DFT results

post-perovskite calcium iridate, neutral O vacancy defect (Vac_O), Wyckoff position 8f (0, 0.37, 0.55), in the O-rich limit by r2SCAN → formation energy 3.53 eV
TiGeO4 (space group Cmmm), neutral Ti vacancy, Ti-rich by r2SCAN → formation energy 14.73 eV
KPr(SO4)2 (space group P-1), neutral O vacancy, site 2i at 0.17 0.88 0.1, O-rich by r2SCAN → formation energy 2.97 eV
Mn7SrO12 (space group Im-3, cubic), neutral Mn vacancy defect (Vac_Mn), Mn-rich growth conditions, 8c site at fractional coordinates (0.25, 0.25, 0.25) by r2SCAN+U → formation energy 5.10 eV
AlSiCN (space group P3m1, trigonal), neutral N vacancy defect (Vac_N), N-rich growth conditions by r2SCAN → formation energy 6.16 eV
SrAlO4B (space group Pccn, orthorhombic), neutral B vacancy defect (Vac_B), B-rich growth conditions by r2SCAN → formation energy 8.83 eV
C10H12Cl2CuN4O2 (space group P-1, triclinic), neutral Cl vacancy defect (Vac_Cl), Wyckoff position 2i (0.45, 0.05, 0.3), Cl-rich limit by r2SCAN+rVV10 → formation energy 1.75 eV
zinc-blende boron phosphide (space group F-43m, cubic), neutral B vacancy defect (Vac_B), B-rich growth conditions by r2SCAN → formation energy 4.35 eV
LiBH4 (lithium tetrahydroborate) (space group Pnma, orthorhombic), neutral H vacancy defect (Vac_H), Wyckoff 8d, x = 0.21, y = 0.03, z = 0.42, hydrogen-rich growth by r2SCAN → formation energy 1.89 eV
Ru2Ca4O9 (space group P21/c, monoclinic), neutral O vacancy defect (Vac_O), Wyckoff position 4e at (0.13, 0.04, 0.86), O-rich limit by r2SCAN → formation energy 3.51 eV
IrInCaO6 (space group P-31c, trigonal), neutral O vacancy defect (Vac_O), O-rich growth conditions by r2SCAN → formation energy 0.89 eV
SnGe2Si (space group I-42d, tetragonal), neutral Si vacancy defect (Vac_Si), Si-rich growth conditions by r2SCAN → formation energy 2.74 eV
Ba3B6O11F2 (space group P21, monoclinic), neutral O vacancy defect (Vac_O), under O-rich growth conditions, 2a site at x = 0.18, y = 0.76, z = 0.62 by r2SCAN → formation energy 6.25 eV
La2Ti2O7 (lanthanum dititanate) (space group Cmc21, orthorhombic), neutral O vacancy defect (Vac_O), under O-rich growth conditions, 4a site at x = 0, y = 0.38, z = 0.81 by r2SCAN → formation energy 5.66 eV
Cu2Au6Al (space group Fmmm), neutral Cu vacancy, Cu-rich by r2SCAN → formation energy 0.36 eV
BaIr2Si2 (space group P21/c), neutral Ir vacancy, site 4e at 0.14 0.67 0.67, Ir-rich by r2SCAN → formation energy 2.60 eV